First-principles data

Q: What does r2SCAN give for Sc4AlN5(110) surface (No. 139) (6.6 Å thick layer)?
A: The ionization potential is 3.67 eV.

Q: What does SCAN give for Ga2AlPAs2(010) surface (No. 44) (4.0 Å thick layer)?
A: The ionization potential is 5.53 eV.

Q: What does HSE06+D3(BJ)-ATM give for SnSiO4(100) surface (No. 113) (4.5 Å thick layer)?
A: The ionization potential is 9.23 eV.

Q: What does PBE give for AlBAsSb(11-20) surface (No. 160) (7.8 Å thick layer)?
A: The ionization potential is 4.67 eV.

Q: What does LDA give for a thin film exposing the (10-10) face of MgO (magnesium monoxide) (thickness ≈ 14 Å)?
A: The ionization potential is 5.79 eV.

Task: estimate the LDA result for a 2D sheet of O1-nickel(IV) oxide (No. 164) (layer number N = 1).
Answer: ionization potential 8.65 eV

Task: estimate the r2SCAN result for the (11-20) surface of Ga2AlAs3 (P3m1) (4.1 Å film).
Answer: ionization potential 5.62 eV

Task: estimate the r2SCAN+rVV10 result for a 2D sheet of In4TeSeS2 (No. 8) (2 monolayers) (remark: doubtful).
Answer: ionization potential 6.12 eV